Calculated properties

At the hybrid DFT (HSE06) level, Zr$_{3}$Fe$_{2}$Cu (space group #123) (remark: doubtful: it includes the strain energy of another functional's geometry) shows a formation energy from the elements of 0.13 eV per atom.
According to hybrid DFT (HSE06), Si3Ge5O16 (space group P1) (remark: doubtful: it includes the strain energy of another functional's geometry) has an enthalpy of mixing ΔH$_{mix}$ from the C2/c end members SiO$_{2}$ and GeO$_{2}$ of 7.264 meV/atom.
At the r2SCAN+D3(BJ)-ATM level, the (001) surface of NaReF6 (space group Fm-3m) (8.4 Å film) shows a work function φ of 6.29 eV.
At the DFT-PBEsol level, Cs$_{2}$K$_{2}$HgSb$_{2}$ (space group #166) shows an average volume per atom of 48.4 Å³/atom.
According to PBEsol+DMFT, C substituting for B in MoAlB4 (space group Immm) (1 in 16) has a maximum dynamically screened moment of a d shell in the paramagnetic state of 0.128 μB and a max. d-shell μ$_{inst}$ of 1.691 μB.
At the DFT (r2SCAN) level, a neutral native Sc interstitial (Sc$_\text{i}$) in Sc$_{4}$SbTe$_{3}$ (space group #65) (32-atom cell, chemical potentials of the pure elements) shows a defect formation energy of 3.10 eV.
According to BEEF-vdW, an ultrathin sheet of RuInI$_{6}$ (space group #5) (2-layer) has a largest on-site spin moment of 0.670 μB.
At the hybrid DFT (HSE06) level, In at the Ni position (In$_\text{Ni}$) in FePt$_{2}$Ni (space group #123) (1/8 substitution) shows a density of states within about 0.4 eV of the Fermi energy of 0.295 states/eV per atom, a degree of spin polarisation around E$_{F}$ of -39.80 % and a largest on-site spin moment of 3.731 μB.
According to DFT (LDA), neutral antisite Mo on the W sublattice (Mo$_\text{W}$) in TaW$_{2}$MoSe$_{8}$ (space group #187) (36-atom cell, chemical potentials of the pure elements) (remark: doubtful: it includes the strain energy of another functional's geometry) has a defect formation energy of -0.38 eV.
According to DFT (r2SCAN), Ba$_{2}$Ag$_{3}$GaAl$_{4}$ (space group #115) has a density of states within about 0.4 eV of the Fermi energy of 0.531 states/eV per atom.
At the mBJ level, Ta substituting for Hf in HfGeO4 (space group C2/c) (1 in 4) shows a calculated largest spacing between adjacent energy levels near the Fermi level of 3.943 eV and a calculated HOMO-LUMO gap of 1.811 eV.
According to hybrid DFT (HSE06), the (110) surface of MgBeSe2 (space group I-42d) (8.0 Å film) has an E$_{vac}$ − E$_{VBM}$ of 6.72 eV.
According to rVV10, an ultrathin sheet of ordered HfS$_{1.5}$Te$_{0.5}$ (space group #12) (3-layer) (remark: doubtful) has a work function φ of 5.18 eV.
According to DFT (LDA), LaRh$_{2}$SbAs (space group #129) (remark: doubtful: it includes the strain energy of another functional's geometry) has a formation energy from the elements of -0.94 eV per atom.
According to HISS, I at the S position (I$_\text{S}$) in V$_{2}$CS (space group #166) (1/7 substitution) has a density of states within about 0.4 eV of the Fermi energy of 0.308 states/eV per atom.
According to revTPSS, an ultrathin sheet of ordered WS$_{1.5}$Se$_{0.5}$ (space group #7) (1-layer slab) has a calculated minimum direct band gap of 1.856 eV.